r2SCAN gives Sm3Lu3MoTe2 [Amm2] (remark: 4f moments left out) a net magnetization of 0.00 Bohr magnetons per atom. r2SCAN predicts that orthorhombic HNSr [Pnma] has a net magnetization of 0.00 Bohr magnetons per atom. r2SCAN gives PbGe4O9 [C2] a net magnetization of 0.00 Bohr magnetons per atom. r2SCAN+rVV10 gives rhombohedral ordered Cs0.2Rb0.8F [R-3m] a net magnetization of 0.00 Bohr magnetons per atom. PBE gives orthorhombic B2BeC2 [Pmmn] a net magnetization of 0.00 Bohr magnetons per atom. rev-vdW-DF2 gives tetragonal BiMg2Na2Sb [P4mm] a net magnetization of 0.00 Bohr magnetons per atom. r2SCAN+rVV10 predicts that CdMnS2 [R3m] has a net magnetization of 0.00 Bohr magnetons per atom. r2SCAN+U predicts that monoclinic Cr3Fe2O8 [C2/m] has a net magnetization of 0.15 Bohr magnetons per atom.